First-principles data

N_O in amorphous In-Ga-Zn-O (In:Ga:Zn = 10:1:1), parent site O, CN = 4: Ga (1.86 Å), In (2.18, 2.24, 2.28 Å)
functional: HSE06
remark: a learned potential made the glass; not checked against measurements, and a related check on crystals missed; one site in one model
trap level Et − Ev (+/-): 1.25 eV

monoclinic ZrO2 in P21/c, Cl on O's site next to F on O's site, in its lowest form at each charge
functional: DD-r²SCAN
remark: not checked against measurements
trap level Et − Ev (+/0): 5.44 eV
linear pressure coefficient of ε(+1/0) − E_VBM: 10 meV/GPa
pressure coefficient of EC − ε(+1/0): -8 meV/GPa

zinc-blende InSb in F-43m, interstitial P
functional: r²SCAN+rVV10 with HSE06 band edges + a hydrogenic model with r²SCAN's band mass
remark: an unsure finite-size correction; a lower state may be missing; spin-orbit coupling matters here, and is left out; this method missed its lab check
trap level Et − Ev (+/0): 0.36 eV
trap depth Ec − Et (+/0): 0.00 eV

HfO4Zr in P2_1, #4, C dopant on a Hf site, chemically ordered alloy
functional: r²SCAN with HSE06 band edges
remark: the carriers may be the host's own; a charge may not be stable; the host's gap may be too narrow; the carriers probably lie mostly on the host's atoms
trap level Et − Ev (4+/3+): 0.49 eV
trap depth Ec − Et (4+/3+): 5.22 eV

AlAs, Pd interstitial
functional: G₀W₀@r²SCAN + r²SCAN relaxation energies
remark: a lower state may be missing; less sure for a partly filled d or f shell; not converged with the cell's size; not checked against measurements
trap level Et − Ev (+/0): 0.26 eV

MgAl2O4 spinel in Fd-3m, La on Al's site
functional: r²SCAN with HSE06 band edges + a polaron self-interaction correction
remark: less sure for a partly filled d or f shell; the host's gap may be too narrow
trap level Et − Ev (+/0): 1.17 eV
trap depth Ec − Et (+/0): 6.01 eV

Si2N2O in Cmc21, Al on Si's site, in its lowest form at each charge
functional: HSE06
remark: not checked against measurements
trap level Et − Ev (+/0): 0.04 eV
linear pressure coefficient of ε(+1/0) − E_VBM: 10 meV/GPa
pressure coefficient of EC − ε(+1/0): 48 meV/GPa

Ge on Sn's site beside a vacancy of S in free-standing monolayer 1T-SnS2
functional: r²SCAN+rVV10
remark: such values missed their lab check
trap level Et − Ev (0/-): 2.18 eV
trap depth Ec − Et (0/-): -0.23 eV
vacuum-referenced (0/-1) charge transition level: -4.93 eV
trap level Et − Ev (-/2-): 2.60 eV
trap depth Ec − Et (-/2-): -0.65 eV
vacuum-referenced (-1/-2) charge transition level: -4.51 eV

zinc-blende GeSi in F-43m, #216, Y dopant on a Si site, ordered compound, not a random alloy, M_tot(q = +1) = 0 μB, M_tot(q = 0) = 1 μB
functional: HSE06
trap level Et − Ev (+/0): 0.14 eV
trap depth Ec − Et (+/0): 0.96 eV

wurtzite BeO, oxygen–beryllium divacancy, lowest-energy configuration for each charge state
functional: HSE06
remark: its two charges lie on unlike sites or axes; not checked against measurements
trap level Et − Ev (-/2-): 5.86 eV
linear pressure coefficient of ε(-1/-2) − E_VBM: -3 meV/GPa
pressure coefficient of EC − ε(-1/-2): 53 meV/GPa

quartz-type GeO2, F dopant on an O site, lowest-energy configuration for each charge state
functional: HSE06
remark: not checked against measurements
trap level Et − Ev (+/-): 4.26 eV
linear pressure coefficient of ε(+1/-1) − E_VBM: 7 meV/GPa
pressure coefficient of EC − ε(+1/-1): 49 meV/GPa

HfO2 in Pca2_1, #29, Ba dopant on a Hf site
functional: DD-RSH-CAM
trap level Et − Ev (0/-): 1.76 eV
trap depth Ec − Et (0/-): 5.34 eV
trap level Et − Ev (-/2-): 2.22 eV
trap depth Ec − Et (-/2-): 4.88 eV

orthorhombic O3PbZr, Ag dopant on a Pb site, 4h Wyckoff site, 8 O neighbours, mean distance 2.73 Å
functional: r²SCAN with HSE06 band edges
remark: less sure for a partly filled d or f shell; a charge may not be stable; the host's gap is unsure; this method missed its lab check
trap level Et − Ev (-/3-): 3.58 eV
trap depth Ec − Et (-/3-): 0.27 eV

Si, Ge-vacancy complex, total magnetization (μB): 0 for q = +2, 1 for q = +1
functional: DD-r²SCAN
trap level Et − Ev (2+/+): 0.03 eV
trap depth Ec − Et (2+/+): 1.12 eV

GaN, Ga monovacancy, total magnetization (μB): 3 for q = 0, 2 for q = -1
functional: HSE06
remark: the spin is unsure
trap level Et − Ev (0/-): 1.42 eV
trap depth Ec − Et (0/-): 1.79 eV

an adatom of Au on free-standing monolayer h-BN
functional: rev-vdW-DF2
remark: such values missed their lab check
trap level Et − Ev (+/0): -0.29 eV
vacuum-referenced (+1/0) charge transition level: -6.26 eV
trap level Et − Ev (0/-): 2.50 eV
vacuum-referenced (0/-1) charge transition level: -3.47 eV

an adatom of S on free-standing monolayer GaS
functional: HSE06
remark: the same atoms are lower as another defect; such values missed their lab check
trap level Et − Ev (+/0): 0.20 eV
trap depth Ec − Et (+/0): 3.04 eV
vacuum-referenced (+1/0) charge transition level: -6.58 eV

cubic diamond (C), Al on a lattice site, total magnetization (μB): 2 for q = +1, 1 for q = 0
functional: DD-r²SCAN
trap level Et − Ev (+/0): 0.17 eV
trap depth Ec − Et (+/0): 5.41 eV

OZn, Ag dopant on a Zn site, total magnetization (μB): 1 for q = 0, 0 for q = -1
functional: r2SCAN
remark: this method missed its lab check
trap level Et − Ev (0/-): 0.51 eV
trap depth Ec − Et (0/-): 0.75 eV
experiment: OZn (P63mc): defect level above the valence band 200 meV, or 0.2 eV (for Ag, acceptor, approximate), defect level below the conduction band 0.23 eV (for Ag, acceptor, on Zn site)

β-N4Si3 in P6_3/m, #176, As dopant on a N site, N site type: 3 × Si at mean 1.73 Å, spin polarization 1 μB at q = +1 and 0 μB at q = 0, metastable minimum used for q = 0
functional: HSE06
remark: one charge is never the lowest (negative U)
trap level Et − Ev (+/0): 2.34 eV
trap depth Ec − Et (+/0): 3.43 eV

Ga-for-Ge substitution in suspended single-layer GeSe with puckered (phosphorene-like) structure
functional: HSE06
remark: such values missed their lab check
trap level Et − Ev (+/0): 0.52 eV
trap depth Ec − Et (+/0): 1.39 eV
vacuum-referenced (+1/0) charge transition level: -4.60 eV
trap level Et − Ev (0/-): 0.97 eV
trap depth Ec − Et (0/-): 0.94 eV
vacuum-referenced (0/-1) charge transition level: -4.14 eV

sapphire (Al2O3), Cr dopant on an Al site, total magnetization (μB): 1 for q = +2, 2 for q = +1
functional: HISS
remark: this method missed its lab check
trap level Et − Ev (2+/+): 0.26 eV
trap depth Ec − Et (2+/+): 9.18 eV

vacancy of P beside a vacancy of P across the layer in free-standing monolayer phosphorene
functional: rev-vdW-DF2
remark: such values missed their lab check
trap level Et − Ev (0/-): 1.31 eV
trap depth Ec − Et (0/-): -0.53 eV
vacuum-referenced (0/-1) charge transition level: -3.85 eV

3C-CSi in F-43m, #216, pair made of an O dopant on a C site and an O dopant on a C site, lowest-energy configuration for each charge state
functional: r2SCAN
remark: the pair may not be bound; not checked against measurements
trap level Et − Ev (4+/2+): 0.32 eV
linear pressure coefficient of ε(+4/+2) − E_VBM: 5 meV/GPa
pressure coefficient of EC − ε(+4/+2): -8 meV/GPa